Na on Co's site in CoSi2 (Fm-3m) was studied in r²SCAN, where its q_Bader(Na) equals 0.72 e, its atomic magnetic moment of sodium equals 0.0 μ_B, its relaxation volume equals 18.1 Å3 and its shortest Na-Si interatomic distance equals 2.56 Å.

Within r²SCAN, Na_Zn at the (0001) I1 stacking fault in hexagonal OZn (P6_3mc, no. 186) (charge -1) is found to have a net atomic charge of Na from Bader analysis, site nearest the fault plane of 0.86 e, a d_min(Na–X) at the site nearest the fault plane, X = any neighboring atom of 2.181 Å, a Bader charge on Na in the bulk-like region far from the fault of 0.86 e and a dNN(Na) far from the fault of 2.178 Å.

Within r²SCAN, an extra Na atom in amorphous SrTiO3 (charge +1, mean over cells' lowest sites) (remark: a learned potential made the glass) is found to have a QTAIM charge of Na of 0.88 e and a total magnetic moment of 0 μ_B.

Within r²SCAN, Na migration by the vacancy mechanism in Ru (P63/mmc) (on Ru's site, paired with a vacancy of Ru) is found to have a Bader charge of Na in the lowest-energy configuration of 0.73 e, a local magnetic moment on Na in the most stable configuration of 0.0 μ_B, a ground-state relaxation volume of -0.6 Å3 and a nearest sodium-ruthenium separation in the lowest-energy state of 2.63 Å.

Within r2SCAN+rVV10, lone Na atom on a substrate-free h-BN monolayer having a single vacancy at an N site (where it lands from above) is found to have a QTAIM charge of Na of 0.83 e, a μ_Na (Hirshfeld) of 0.00 μ_B, a total magnetic moment of 0 μ_B and a nearest-neighbor Na–B distance of 2.70 Å.

Na_i in amorphous Ru50Ta50 (relaxed from the largest voids, mean over sites) was studied in r²SCAN (remark: a learned potential made the glass), where its q_Bader(Na) at the energy minimum equals 0.71 e, its Bader volume of Na at its equilibrium site equals 6.7 Å3, its on-site magnetic moment of sodium in its relaxed configuration equals 0.0 μ_B and its shortest Na–X distance (X = any atom), relaxed geometry equals 2.58 Å.

one Na atom on free-standing monolayer 1H-WSe2 with a vacancy of one W and three of its Se neighbours (cut from the upper face) (where it lands from below) was studied in r2SCAN+rVV10, where its QTAIM charge of Na equals 0.87 e, its μ_Na (Hirshfeld) equals 0.00 μ_B, its total magnetic moment equals 1 μ_B, its nearest-neighbor Na–Se distance equals 3.01 Å and its nearest-neighbor Na–W distance equals 3.28 Å.

single Na atom on unsupported 1H-phase MoS2 monolayer with one Mo atom removed (where it lands) was studied in r2SCAN+rVV10, where its QTAIM charge of Na equals 0.90 e, its μ_Na (Hirshfeld) equals 0.00 μ_B, its total magnetic moment equals 1 μ_B and its nearest-neighbor Na–S distance equals 2.69 Å.

Na interstitial at the (111) ISF in cubic GaSb (F-43m, no. 216) (charge +1) was studied in r²SCAN, where its Q_Bader(Na), lowest-energy fault site equals 0.82 e, its d_min(Na–X) at the minimum-energy site in the fault, X = any neighbouring atom equals 2.895 Å, its Bader charge on Na in the bulk-like region far from the fault equals 0.80 e and its dNN(Na) far from the fault equals 2.798 Å.

Within r2SCAN (VASP), interstitial Na at the intrinsic stacking fault on (111) in InP (F-43m) (charge +1) is found to have a Q_Bader(Na), lowest-energy fault site of 0.8 e, a minimum Na–P separation for the most stable site within the fault of 2.771 Å, a Bader charge on Na in the bulk-like region far from the fault of 0.8 e and a shortest Na–P bond length far from the fault of 2.622 Å.

Interstitial Na at the extrinsic stacking fault on (111) in Si (Fd-3m) (charge +1) was studied in r2SCAN (VASP), where its QTAIM charge q(Na) on the minimum-energy site in or adjoining the fault equals 0.8 e, its d_min(Na–Si) at the lowest-energy site in or beside the fault equals 2.628 Å, its Bader charge on Na in the bulk-like region far from the fault equals 0.8 e and its shortest Na–Si bond length far from the fault equals 2.502 Å.

Within r²SCAN, Na diffusing by the vacancy mechanism in cubic Mo (Im-3m, no. 229) (on Mo's site, paired with a vacancy of Mo) is found to have a Bader atomic charge of sodium in the transition-state configuration of 0.71 e, a m_Na at the TS of 0.0 μ_B, a defect relaxation volume in the saddle-point configuration of -3.8 Å3 and a d_min(Na-Mo) at the TS of 2.74 Å.

an extra Na atom in amorphous Si3N4 (charge +1, mean over cells' lowest sites) was studied in r²SCAN (remark: a learned potential made the glass; the guest binds to a flaw of the glass in some cells), where its QTAIM charge of Na equals 0.87 e and its total magnetic moment equals 0 μ_B.

Within r²SCAN, an added Na atom in organosilicate glass (SiCOH), methyl-to-silicon ratio 2:3 (charge +1, mean over cells) (remark: the glass is a bond-switching model) is found to have a Bader charge of Na at the start of migration of 0.91 e, a N↑ − N↓ in the initial state of migration of 0 μ_B, a shortest interatomic distance to Na in the initial state of migration of 2.34 Å and an E_strain of the glass (initial state of migration) of 0.47 eV.

Na_i in amorphous SiO2 (charge +1, mean over cells' lowest sites) was studied in r²SCAN (remark: a learned potential made the glass), where its QTAIM charge of Na equals 0.92 e and its total magnetic moment equals 0 μ_B.

sodium interstitial in amorphous SiBCN with 8% hydrogen (charge +1, mean over cells) was studied in r²SCAN (remark: the glass is a bond-switching model; the guest binds to a flaw of the glass in some cells), where its Bader charge of Na at the start of migration equals 0.89 e, its N↑ − N↓ in the initial state of migration equals 0 μ_B, its shortest interatomic distance to Na in the initial state of migration equals 2.41 Å and its E_strain of the glass (initial state of migration) equals -0.24 eV.

Na on W's site in amorphous W4N (mean over sites) was studied in r²SCAN (remark: a learned potential made the glass), where its QTAIM charge of Na equals 0.72 e, its QTAIM atomic volume of Na equals 6.5 Å3, its local moment on the Na atom equals 0.0 μ_B and its nearest-neighbour distance from Na equals 2.41 Å.

a single Na atom on free-standing graphene with a V_C monovacancy, 6% biaxial tensile strain (where it lands) was studied in r2SCAN+rVV10, where its QTAIM charge of Na equals 0.88 e, its μ_Na (Hirshfeld) equals 0.05 μ_B, its total magnetic moment equals 3 μ_B and its nearest-neighbor Na–C distance equals 2.47 Å.